Mg3HgTe3Se (R3m); HSE06; bulk modulus K: 39 GPa
Cs4BaSrCd2As4 (I-42m); GW (G0W0@HSE06); calculated energy gap: 1.30 eV
MnGaSn (I4/mmm), (001) surface, 6.1 Å film; PBEsol; work function Φ: 4.66 eV
Pd2B(001) surface (Pnnm), 6.2 Å film; LDA (remark: doubtful); near-Fermi-level density of states (DOS, window half-width ≈ 0.2 eV): 0.429 states/eV per atom